Relaxed structures from a DFT study of the reaction AsH2C(CH3)3(g) + Cl* → AsHC(CH3)3* + HCl(g) (exchange with a surface group; the molecule's H atom bonds to the surface group's Cl atom, and the rest of the molecule stays on the surface) at a surface Ga atom on otherwise clean GaP(110); a neighbouring P bears H

They can include metastable forms, forms that only their symmetry keeps from distorting, and reference structures, such as a clean host or a free molecule. Many lattices were held, and may come from another functional. Learned potentials proposed many of the starting structures, and made any amorphous part.

A slab (1 Cl, 30 Ga, 13 H and 30 P atoms), relaxed in r2SCAN+rVV10 with the first 24 atoms held:
74
Lattice="11.5332 0 0 0 10.8736 0 0 0 27.5" pbc="T T F"
H 1.922 3.625 6
H 5.767 3.625 6
H 9.611 3.625 6
H 1.922 9.062 6
H 5.767 9.062 6
H 9.611 9.062 6
H 0 0.534 6.114
H 3.844 0.534 6.114
H 7.689 0.534 6.114
H 0 5.97 6.114
H 3.844 5.97 6.114
H 7.689 5.97 6.114
P 0 1.359 7.282
P 3.844 1.359 7.282
P 7.689 1.359 7.282
Ga 1.922 2.718 7.282
Ga 5.767 2.718 7.282
Ga 9.611 2.718 7.282
P 0 6.796 7.282
P 3.844 6.796 7.282
P 7.689 6.796 7.282
Ga 1.922 8.155 7.282
Ga 5.767 8.155 7.282
Ga 9.611 8.155 7.282
P 1.923 4.02 9.21
P 5.767 4.006 9.226
P 9.608 4.01 9.221
Ga 3.851 5.372 9.178
Ga 7.686 5.371 9.176
Ga 11.527 5.37 9.172
P 1.922 9.447 9.218
P 5.769 9.443 9.223
P 9.607 9.452 9.213
Ga 3.848 10.803 9.166
Ga 7.686 10.812 9.179
Ga 11.53 10.807 9.175
P 3.85 1.292 11.094
P 7.686 1.279 11.124
P 11.529 1.284 11.118
Ga 1.916 2.646 11.096
Ga 5.778 2.659 11.148
Ga 9.603 2.651 11.129
P 3.846 6.699 11.136
P 7.694 6.702 11.129
P 11.521 6.71 11.115
Ga 1.919 8.063 11.104
Ga 5.772 8.067 11.12
Ga 9.604 8.085 11.106
P 1.916 4.049 13.014
P 5.787 9.449 13.048
P 1.912 9.457 13.023
P 9.601 9.478 13.021
Ga 3.855 10.761 12.988
P 5.777 3.988 13.082
P 9.601 4.009 13.069
Ga 3.88 5.377 13.139
Ga 7.673 5.381 13.128
Ga 11.509 5.393 13.104
Ga 11.528 10.822 13.089
Ga 7.685 10.86 13.124
Ga 1.765 2.347 14.544
Ga 1.921 7.702 14.534
Ga 9.606 7.732 14.536
Ga 9.581 2.257 14.602
Ga 5.769 7.695 14.577
P 3.859 1.36 14.85
Ga 5.938 2.601 14.99
P 11.526 6.59 15.146
P 7.701 1.09 15.192
P 11.509 1.104 15.185
P 3.831 6.585 15.179
P 7.706 6.587 15.171
H 3.711 0.493 15.959
Cl 5.733 3.767 16.823

A slab (1 As, 4 C, 1 Cl, 30 Ga, 24 H and 30 P atoms), relaxed in r2SCAN+rVV10 with the first 24 atoms held:
90
Lattice="11.5332 0 0 0 10.8736 0 0 0 27.5" pbc="T T F"
H 1.922 3.625 6
H 5.767 3.625 6
H 9.611 3.625 6
H 1.922 9.062 6
H 5.767 9.062 6
H 9.611 9.062 6
H 0 0.534 6.114
H 3.844 0.534 6.114
H 7.689 0.534 6.114
H 0 5.97 6.114
H 3.844 5.97 6.114
H 7.689 5.97 6.114
P 0 1.359 7.282
P 3.844 1.359 7.282
P 7.689 1.359 7.282
Ga 1.922 2.718 7.282
Ga 5.767 2.718 7.282
Ga 9.611 2.718 7.282
P 0 6.796 7.282
P 3.844 6.796 7.282
P 7.689 6.796 7.282
Ga 1.922 8.155 7.282
Ga 5.767 8.155 7.282
Ga 9.611 8.155 7.282
P 1.924 4.023 9.208
P 5.768 4.008 9.227
P 9.608 4.012 9.219
Ga 3.854 5.377 9.182
Ga 7.685 5.374 9.176
Ga 11.528 5.372 9.173
P 1.923 9.447 9.219
P 5.767 9.437 9.232
P 9.606 9.455 9.213
Ga -0.001 10.805 9.174
Ga 3.851 10.801 9.162
Ga 7.681 10.811 9.179
P 3.85 1.294 11.085
P 7.684 1.278 11.127
P 11.531 1.281 11.117
Ga 1.916 2.646 11.091
Ga 9.604 2.646 11.12
P 3.847 6.705 11.141
P 7.691 6.71 11.124
P 11.519 6.717 11.115
Ga 1.921 8.067 11.11
Ga 5.77 8.076 11.149
Ga 9.602 8.091 11.109
Ga 5.778 2.661 11.15
P 1.917 4.062 12.996
P 1.918 9.458 13.035
P 9.598 9.477 13.033
Ga 3.866 10.761 12.973
P 5.772 4.004 13.079
P 9.598 4.006 13.055
Ga 7.674 5.391 13.111
Ga 11.506 5.392 13.094
P 5.785 9.437 13.079
Ga 11.529 10.815 13.087
Ga 7.671 10.852 13.123
Ga 3.878 5.403 13.152
Ga 1.746 2.367 14.519
Ga 1.933 7.699 14.548
Ga 9.608 7.714 14.535
Ga 9.58 2.265 14.594
P 3.843 1.385 14.812
Ga 5.773 7.848 14.809
Ga 5.93 2.617 14.975
P 0 6.584 15.142
P 7.718 6.566 15.144
P 7.693 1.104 15.19
P 11.507 1.111 15.184
P 3.831 6.582 15.186
H 3.67 0.506 15.905
Cl 5.721 3.745 16.852
As 6.07 8.78 17.228
H 3.237 9.877 17.326
H 5.172 0.787 17.461
H 7.475 9.23 17.542
H 6.138 7.438 17.914
C 3.539 9.521 18.316
H 3.303 8.454 18.377
C 5.357 0.398 18.463
C 5.014 9.794 18.598
H 6.406 0.595 18.7
H 2.924 10.045 19.056
H 4.74 0.98 19.157
C 5.402 9.279 19.979
H 5.146 8.225 20.11
H 6.47 9.404 20.174
H 4.856 9.855 20.736

A slab (1 As, 4 C, 1 Cl, 30 Ga, 24 H and 30 P atoms), relaxed in r2SCAN+rVV10 with the first 24 atoms held:
90
Lattice="11.5332 0 0 0 10.8736 0 0 0 27.5" pbc="T T F"
H 1.922 3.625 6
H 5.767 3.625 6
H 9.611 3.625 6
H 1.922 9.062 6
H 5.767 9.062 6
H 9.611 9.062 6
H 0 0.534 6.114
H 3.844 0.534 6.114
H 7.689 0.534 6.114
H 0 5.97 6.114
H 3.844 5.97 6.114
H 7.689 5.97 6.114
P 0 1.359 7.282
P 3.844 1.359 7.282
P 7.689 1.359 7.282
Ga 1.922 2.718 7.282
Ga 5.767 2.718 7.282
Ga 9.611 2.718 7.282
P 0 6.796 7.282
P 3.844 6.796 7.282
P 7.689 6.796 7.282
Ga 1.922 8.155 7.282
Ga 5.767 8.155 7.282
Ga 9.611 8.155 7.282
P 1.923 4.02 9.209
P 5.766 4.007 9.228
P 9.608 4.011 9.219
Ga 3.851 5.373 9.179
Ga 7.685 5.373 9.178
Ga 11.527 5.371 9.172
P 1.923 9.447 9.218
P 5.768 9.437 9.229
P 9.606 9.452 9.215
Ga 3.851 10.8 9.163
Ga 7.682 10.809 9.175
Ga 11.53 10.804 9.173
P 3.849 1.292 11.091
P 7.685 1.283 11.116
P 11.529 1.28 11.118
Ga 1.915 2.644 11.092
Ga 9.605 2.649 11.122
P 3.847 6.701 11.135
P 7.691 6.702 11.132
P 11.52 6.713 11.113
Ga 1.92 8.063 11.105
Ga 5.771 8.068 11.138
Ga 9.601 8.084 11.109
Ga 5.776 2.662 11.153
P 1.92 4.06 13
P 1.914 9.453 13.029
P 9.597 9.47 13.031
Ga 3.865 10.751 12.976
P 5.774 3.998 13.09
P 9.597 4.01 13.058
Ga 3.884 5.401 13.146
Ga 7.672 5.394 13.135
Ga 11.507 5.39 13.095
P 5.786 9.433 13.056
Ga 7.671 10.846 13.097
Ga 11.526 10.811 13.083
Ga 1.75 2.363 14.521
Ga 1.925 7.696 14.541
Ga 9.6 7.715 14.547
Ga 9.589 2.263 14.586
P 3.839 1.365 14.829
Ga 5.777 7.876 14.817
Ga 5.924 2.592 14.977
P 11.528 6.582 15.144
P 7.703 1.096 15.161
P 11.51 1.107 15.181
P 3.837 6.594 15.17
P 7.703 6.578 15.165
H 3.658 0.506 15.939
Cl 5.722 3.662 16.889
As 6.003 9.222 17.019
H 5.588 10.662 17.182
H 7.452 9.38 17.396
H 3.328 8.003 17.728
H 5.293 6.393 17.869
H 3.407 9.597 18.522
C 3.727 8.552 18.586
H 6.761 6.852 18.746
C 5.672 6.96 18.722
C 5.245 8.423 18.678
H 3.277 8.123 19.489
H 5.272 6.498 19.632
H 5.512 10.255 19.837
C 5.784 9.197 19.875
H 6.872 9.122 19.952
H 5.356 8.773 20.792

A slab (1 As, 4 C, 1 Cl, 30 Ga, 24 H and 30 P atoms), relaxed in r2SCAN+rVV10 with the first 24 atoms held:
90
Lattice="11.5332 0 0 0 10.8736 0 0 0 27.5" pbc="T T F"
H 1.922 3.625 6
H 5.767 3.625 6
H 9.611 3.625 6
H 1.922 9.062 6
H 5.767 9.062 6
H 9.611 9.062 6
H 0 0.534 6.114
H 3.844 0.534 6.114
H 7.689 0.534 6.114
H 0 5.97 6.114
H 3.844 5.97 6.114
H 7.689 5.97 6.114
P 0 1.359 7.282
P 3.844 1.359 7.282
P 7.689 1.359 7.282
Ga 1.922 2.718 7.282
Ga 5.767 2.718 7.282
Ga 9.611 2.718 7.282
P 0 6.796 7.282
P 3.844 6.796 7.282
P 7.689 6.796 7.282
Ga 1.922 8.155 7.282
Ga 5.767 8.155 7.282
Ga 9.611 8.155 7.282
P 1.925 4.021 9.208
P 5.767 4.006 9.23
P 9.608 4.011 9.219
Ga 3.854 5.376 9.181
Ga 7.685 5.373 9.177
Ga 11.529 5.372 9.173
P 1.923 9.447 9.22
P 5.767 9.438 9.229
P 9.606 9.454 9.213
Ga 3.85 10.802 9.165
Ga 7.681 10.811 9.177
Ga 11.532 10.805 9.174
P 3.849 1.293 11.093
P 7.685 1.278 11.124
P 11.529 1.281 11.118
Ga 1.915 2.645 11.091
Ga 9.602 2.649 11.123
P 3.848 6.702 11.139
P 7.691 6.708 11.127
P 11.522 6.718 11.113
Ga 1.923 8.067 11.111
Ga 5.77 8.075 11.141
Ga 9.603 8.089 11.109
Ga 5.778 2.66 11.154
P 1.914 4.059 12.994
P 1.917 9.453 13.039
P 9.599 9.475 13.03
Ga 3.865 10.758 12.983
P 5.773 3.999 13.09
P 9.594 4.017 13.054
Ga 3.878 5.395 13.146
Ga 7.667 5.4 13.126
Ga 11.506 5.394 13.092
P 5.783 9.433 13.064
Ga 7.671 10.847 13.114
Ga 11.53 10.814 13.086
Ga 1.753 2.367 14.519
Ga 1.93 7.69 14.55
Ga 9.603 7.719 14.538
Ga 9.593 2.275 14.585
P 3.846 1.378 14.834
Ga 5.761 7.863 14.817
Ga 5.934 2.604 14.984
P 11.525 6.582 15.143
P 7.715 1.107 15.175
P 11.511 1.114 15.181
P 3.831 6.569 15.177
P 7.703 6.586 15.153
H 3.658 0.526 15.949
Cl 5.743 3.69 16.889
As 5.593 9.224 17.012
H 5.865 10.705 17.075
H 4.165 9.233 17.507
H 8.391 8.202 17.552
H 6.54 6.511 17.948
H 8.276 9.849 18.216
C 8.035 8.797 18.398
C 6.543 8.585 18.639
C 6.211 7.105 18.804
H 5.139 6.94 18.944
H 8.587 8.471 19.286
H 6.727 6.723 19.693
H 6.271 10.468 19.71
C 6.063 9.402 19.833
H 4.992 9.274 20.01
H 6.593 9.059 20.73

A slab (1 As, 4 C, 1 Cl, 30 Ga, 24 H and 30 P atoms), relaxed in r2SCAN+rVV10 with the first 24 atoms held:
90
Lattice="11.5332 0 0 0 10.8736 0 0 0 27.5" pbc="T T F"
H 1.922 3.625 6
H 5.767 3.625 6
H 9.611 3.625 6
H 1.922 9.062 6
H 5.767 9.062 6
H 9.611 9.062 6
H 0 0.534 6.114
H 3.844 0.534 6.114
H 7.689 0.534 6.114
H 0 5.97 6.114
H 3.844 5.97 6.114
H 7.689 5.97 6.114
P 0 1.359 7.282
P 3.844 1.359 7.282
P 7.689 1.359 7.282
Ga 1.922 2.718 7.282
Ga 5.767 2.718 7.282
Ga 9.611 2.718 7.282
P 0 6.796 7.282
P 3.844 6.796 7.282
P 7.689 6.796 7.282
Ga 1.922 8.155 7.282
Ga 5.767 8.155 7.282
Ga 9.611 8.155 7.282
P 1.919 4.021 9.213
P 5.771 4.01 9.226
P 9.611 4.003 9.227
Ga 3.85 5.368 9.175
Ga 7.695 5.369 9.175
Ga 11.522 5.372 9.176
P 1.92 9.447 9.217
P 5.769 9.448 9.216
P 9.608 9.45 9.218
Ga 3.845 10.803 9.164
Ga 7.69 10.816 9.182
Ga 11.53 10.811 9.179
P 3.845 1.31 11.081
P 7.696 1.286 11.127
P 11.525 1.285 11.123
Ga 1.903 2.654 11.106
Ga 5.787 2.656 11.143
P 3.844 6.698 11.129
P 7.698 6.698 11.131
P 11.519 6.702 11.131
Ga 1.912 8.059 11.101
Ga 5.776 8.061 11.099
Ga 9.608 8.088 11.121
Ga 9.608 2.666 11.158
Ga 3.853 10.759 12.947
P 1.901 4.044 13.04
P 1.907 9.47 13.004
P 5.798 9.478 12.997
P 9.607 9.483 13.036
Ga 7.699 0.009 13.135
P 5.78 4.005 13.082
P 9.603 3.955 13.117
Ga 3.865 5.374 13.123
Ga 7.718 5.366 13.123
Ga 11.475 5.376 13.126
Ga 11.523 10.852 13.113
Ga 1.909 7.729 14.517
Ga 5.791 7.745 14.512
Ga 1.709 2.333 14.568
Ga 9.636 7.743 14.563
P 3.837 1.351 14.821
Ga 5.933 2.513 14.887
Ga 9.588 2.471 14.996
P 3.854 6.637 15.136
P 7.697 6.622 15.147
P 7.697 1.074 15.201
P 11.493 1.069 15.203
P 0.016 6.596 15.169
H 3.742 0.46 15.917
Cl 9.642 3.789 16.792
H 2.738 3.036 17.048
H 5.92 5.307 16.954
As 5.77 3.819 17.069
H 2.889 4.792 17.273
C 2.96 3.824 17.776
H 6.989 3.511 17.893
H 4.31 1.431 18.206
C 4.32 3.603 18.427
H 2.18 3.781 18.545
C 4.433 2.188 18.986
H 4.474 5.66 19.123
H 5.393 2.018 19.481
C 4.57 4.644 19.514
H 3.64 2.032 19.725
H 5.559 4.535 19.965
H 3.822 4.518 20.307

A slab (1 As, 4 C, 30 Ga, 23 H and 30 P atoms), relaxed in r2SCAN+rVV10 with the first 24 atoms held:
88
Lattice="11.5332 0 0 0 10.8736 0 0 0 27.5" pbc="T T F"
H 1.922 3.625 6
H 5.767 3.625 6
H 9.611 3.625 6
H 1.922 9.062 6
H 5.767 9.062 6
H 9.611 9.062 6
H 0 0.534 6.114
H 3.844 0.534 6.114
H 7.689 0.534 6.114
H 0 5.97 6.114
H 3.844 5.97 6.114
H 7.689 5.97 6.114
P 0 1.359 7.282
P 3.844 1.359 7.282
P 7.689 1.359 7.282
Ga 1.922 2.718 7.282
Ga 5.767 2.718 7.282
Ga 9.611 2.718 7.282
P 0 6.796 7.282
P 3.844 6.796 7.282
P 7.689 6.796 7.282
Ga 1.922 8.155 7.282
Ga 5.767 8.155 7.282
Ga 9.611 8.155 7.282
P 1.92 4.018 9.21
P 5.769 4.021 9.211
P 9.61 4.009 9.219
Ga 3.844 5.379 9.179
Ga 7.693 5.382 9.181
Ga 11.527 5.377 9.178
P 1.922 9.445 9.225
P 5.767 9.436 9.232
P 9.608 9.45 9.22
Ga 3.851 10.796 9.163
Ga 7.682 10.803 9.175
Ga 11.531 10.802 9.173
P 3.848 1.281 11.098
P 7.688 1.262 11.131
P 11.528 1.261 11.129
Ga 1.91 2.631 11.088
Ga 5.779 2.642 11.094
Ga 9.608 2.637 11.115
P 3.846 6.718 11.123
P 7.693 6.725 11.121
P 11.522 6.73 11.119
Ga 1.921 8.082 11.134
Ga 9.602 8.102 11.135
Ga 5.77 8.09 11.163
P 9.598 4.034 13.019
P 1.918 4.062 12.975
P 5.778 4.064 12.992
Ga 3.891 10.728 12.986
Ga 3.854 5.436 13.132
Ga 7.692 5.448 13.131
Ga 11.512 5.404 13.094
P 1.923 9.444 13.084
P 5.777 9.37 13.131
P 9.599 9.454 13.089
Ga 7.646 10.79 13.11
Ga 11.531 10.802 13.115
Ga 9.607 2.307 14.541
Ga 1.735 2.398 14.521
Ga 5.953 2.398 14.545
Ga 1.94 7.655 14.595
Ga 9.572 7.672 14.607
P 3.84 1.403 14.845
Ga 5.757 7.976 15.111
P 7.723 1.133 15.19
P 11.503 1.137 15.193
P 3.851 6.541 15.167
P 7.666 6.551 15.179
P 11.524 6.553 15.159
H 3.886 0.545 15.972
As 5.674 9.529 17.013
H 7.17 9.447 17.275
H 5.448 6.411 17.702
H 3.257 7.718 17.697
H 6.865 7.057 18.543
C 5.773 6.996 18.566
C 3.613 8.27 18.572
C 5.134 8.378 18.589
H 3.138 9.257 18.58
H 5.486 6.441 19.47
H 3.268 7.728 19.462
C 5.586 9.143 19.831
H 6.674 9.236 19.873
H 5.154 10.147 19.869
H 5.261 8.603 20.73
